With PBEsol, we obtain for Sn3Sb2 (tin antimonide) (Pn-3m, no. 224) (cell parameters taken from Zn3Sb2) an average nearest-neighbour interatomic distance of 2.706 Å and a ⟨d⟩ from the Sn site to its 4 NNs of 2.706 Å.
With PBE, we obtain for NbTa3P4 (niobium tantalum phosphide) (Pm, no. 6) (+2.4% [100] uniaxial strain, lateral dimensions fixed) an average nearest-neighbour interatomic distance of 2.514 Å, a minimum first-shell distance around Nb of 2.514 Å and a longest Nb–X distance (X = first-shell neighbor) of 2.726 Å.
Calculations on Si3Ge3N8 (Pm) (+2.25% biaxial strain in the (010) plane, other dimensions held) with PBEsol yield an average nearest-neighbour interatomic distance of 1.793 Å, a minimum first-shell distance around Si of 1.754 Å and a longest Si–X distance (X = first-shell neighbor) of 1.795 Å.
With PBEsol, we obtain for FeCoNi intermetallic (P3m1, no. 156) (+3% [0001] uniaxial strain, lateral dimensions fixed) an average nearest-neighbour interatomic distance of 2.457 Å, a minimum first-shell distance around Ni of 2.457 Å and a longest Ni–X distance (X = first-shell neighbor) of 2.526 Å.
With r²SCAN, we obtain for Hf4C3Si (P63/mmc, no. 194) (cell parameters taken from Ta4C3Si) an average nearest-neighbour interatomic distance of 2.251 Å and a first-shell ⟨d⟩ at the Hf site of 2.225 Å.
With PBE, we obtain for a sheet of hafnium disulfide (HfS2) (cell parameters taken from HfSe2) an average nearest-neighbour interatomic distance of 2.584 Å, an out-of-plane distance between the outermost atoms of 2.782 Å and a ⟨d⟩ from the S site to its 3 NNs of 2.584 Å.
Calculations on Ge4SnC3 (P3m1) (+1.5% biaxial strain in the (0001) plane, other dimensions held) with PBE yield an average nearest-neighbour interatomic distance of 2.012 Å, a minimum first-shell distance around Sn of 2.207 Å and a longest Sn–X distance (X = first-shell neighbor) of 2.207 Å.
With LDA, we obtain for indium(III) telluride (In2Te3) (Cc, no. 9) (cell parameters taken from Ga2Te3) an average nearest-neighbour interatomic distance of 2.705 Å and a ⟨d⟩ from the In site to its 4 NNs of 2.740 Å.
Calculations on Na4BN2Cl (P4/mmm, no. 123) (cell parameters taken from Cu4BN2Cl) with PBEsol yield an average nearest-neighbour interatomic distance of 1.836 Å and a ⟨d⟩ from the Na site to its 2 NNs of 2.010 Å.
Calculations on wurtzite AlSb (P63mc) (+2% biaxial strain in the (10-10) plane, other dimensions held) with PBE yield an average nearest-neighbour interatomic distance of 2.719 Å, a minimum first-shell distance around Al of 2.719 Å and a longest Al–X distance (X = first-shell neighbor) of 2.752 Å.
With r²SCAN, we obtain for RbMgBi intermetallic (P4/nmm, no. 129) (cell parameters taken from KMgBi) an average nearest-neighbour interatomic distance of 3.212 Å and a ⟨d⟩ from the Rb site to its 9 NNs of 3.778 Å.
With PBEsol, we obtain for InGa4As2Sb3 (R3m) (+3% biaxial strain in the (0001) plane, other dimensions held) an average nearest-neighbour interatomic distance of 2.592 Å, a minimum first-shell distance around In of 2.680 Å and a longest In–X distance (X = first-shell neighbor) of 2.854 Å.
Calculations on KIr4O8 (I4/m) (-3% biaxial strain in the (001) plane, other dimensions held) with PBE yield an average nearest-neighbour interatomic distance of 2.050 Å, a minimum first-shell distance around Ir of 1.945 Å and a longest Ir–X distance (X = first-shell neighbor) of 2.072 Å.
With PBE, we obtain for Hf2Zr3N5 (hafnium zirconium nitride) (R-3m, no. 166) (+1% [010] uniaxial strain, lateral dimensions fixed) an average nearest-neighbour interatomic distance of 2.274 Å, a minimum first-shell distance around Zr of 2.290 Å and a longest Zr–X distance (X = first-shell neighbor) of 2.331 Å.
With PBEsol, we obtain for Cs2PbCdCl6 (cesium lead cadmium chloride) (P4/mmm, no. 123) (+1% (001) biaxial strain, out-of-plane dimension fixed) an average nearest-neighbour interatomic distance of 2.873 Å, a minimum first-shell distance around Cl of 2.502 Å and a longest Cl–X distance (X = first-shell neighbor) of 2.764 Å.
Calculations on Mo6Al7 (R-3m) (+1.6% uniaxial strain along [11-20], other dimensions held) with PBEsol yield an average nearest-neighbour interatomic distance of 2.540 Å, a minimum first-shell distance around Al of 2.481 Å and a longest Al–X distance (X = first-shell neighbor) of 2.994 Å.
With PBEsol, we obtain for MnTi2SnO6 (manganese titanium tin oxide) (R3, no. 146) (+1.5% (0001) biaxial strain, out-of-plane dimension fixed) an average nearest-neighbour interatomic distance of 1.973 Å, a minimum first-shell distance around Sn of 2.393 Å and a longest Sn–X distance (X = first-shell neighbor) of 2.502 Å.
With LDA, we obtain for TiN (Fm-3m) (on the lattice of HfN) an average nearest-neighbour interatomic distance of 2.233 Å and a ⟨d⟩ from the Ti site to its 6 NNs of 2.233 Å.
Calculations on HfNF (F-43m, no. 216) (-3.6% [111] uniaxial strain, lateral dimensions fixed) with PBEsol yield an average nearest-neighbour interatomic distance of 2.154 Å, a minimum first-shell distance around Hf of 2.138 Å and a longest Hf–X distance (X = first-shell neighbor) of 2.212 Å.
With rev-vdW-DF2, we obtain for Ge2Ga2Te5 (P-3m1) (+2.4% biaxial strain in the (0001) plane, other dimensions held) an average nearest-neighbour interatomic distance of 2.873 Å, a minimum first-shell distance around Te of 2.779 Å and a longest Te–X distance (X = first-shell neighbor) of 3.140 Å.
Calculations on Ga4AlPAs4 (R3m, no. 160) (+2% (0001) biaxial strain, out-of-plane dimension fixed) with PBEsol yield an average nearest-neighbour interatomic distance of 2.448 Å, a minimum first-shell distance around P of 2.373 Å and a longest P–X distance (X = first-shell neighbor) of 2.449 Å.
With PBEsol, we obtain for Sc4InAlN6 (scandium indium aluminum nitride) (Cm, no. 8) (shear strain of +3.6% between the [100] and [010] directions) an average nearest-neighbour interatomic distance of 2.147 Å, a minimum first-shell distance around In of 2.212 Å and a longest In–X distance (X = first-shell neighbor) of 2.348 Å.
With r²SCAN, we obtain for CSi9 (I-4) (+4.5% shear strain between [100] and [001]) an average nearest-neighbour interatomic distance of 2.128 Å, a minimum first-shell distance around Si of 1.928 Å and a longest Si–X distance (X = first-shell neighbor) of 2.388 Å.
With PBE, we obtain for a sheet of HfTiSe4 (hafnium titanium selenide) (in-plane strain: +2.25%, biaxial) an average nearest-neighbour interatomic distance of 2.621 Å, an out-of-plane distance between the outermost atoms of 3.094 Å, a minimum first-shell distance around Se of 2.608 Å and a longest Se–X distance (X = first-shell neighbor) of 2.685 Å.
With PBE+D3(BJ), we obtain for MoNbS2Se2 (P3m1) (on the lattice of MoReS2Se2) an average nearest-neighbour interatomic distance of 2.456 Å and a ⟨d⟩ from the Nb site to its 6 NNs of 2.498 Å.
With rVV10, we obtain for PbSiP2 (R3m, no. 160) (cell parameters taken from PbSiAs2) an average nearest-neighbour interatomic distance of 2.411 Å and a first-shell ⟨d⟩ at the P site of 2.407 Å.
With PBE, we obtain for SnSi3C2Ge2 (Cm, no. 8) (+2% [100] uniaxial strain, lateral dimensions fixed) an average nearest-neighbour interatomic distance of 2.098 Å, a minimum first-shell distance around Si of 1.891 Å and a longest Si–X distance (X = first-shell neighbor) of 2.084 Å.
With rVV10, we obtain for WHf3S4Te4 (P3m1) (on the lattice of WMo3S4Te4) an average nearest-neighbour interatomic distance of 2.713 Å and a ⟨d⟩ from the Hf site to its 6 NNs of 2.793 Å.
Calculations on NaCl-type silver chloride (shear strain of +1.5% between the [001] and [110] directions) with PBEsol yield an average nearest-neighbour interatomic distance of 2.722 Å, a minimum first-shell distance around Ag of 2.722 Å and a longest Ag–X distance (X = first-shell neighbor) of 2.722 Å.
With PBE, we obtain for Y2InGaO6 (yttrium indium gallium oxide) (P-6m2, no. 187) (shear strain of +3.6% between the [11-20] and [0001] directions) an average nearest-neighbour interatomic distance of 2.082 Å, a minimum first-shell distance around O of 1.882 Å and a longest O–X distance (X = first-shell neighbor) of 2.338 Å.
Calculations on Al8N5P3 (P3m1) (on the lattice of Ga8N5P3) with PBE yield an average nearest-neighbour interatomic distance of 2.050 Å and a first-shell ⟨d⟩ at the Al site of 2.115 Å.
With PBE, we obtain for Al3PAsSb (Imm2, no. 44) (cell parameters taken from Ga3PAsSb) an average nearest-neighbour interatomic distance of 2.490 Å and a ⟨d⟩ from the Al site to its 4 NNs of 2.524 Å.